| Crystal | Case | Theory | Work function [eV] |
|---|---|---|---|
| CaCu5-type LaCu5 | (10-11) slab, terminated by a half layer of Cu over Cu and Cu | r2SCAN | 4.2 |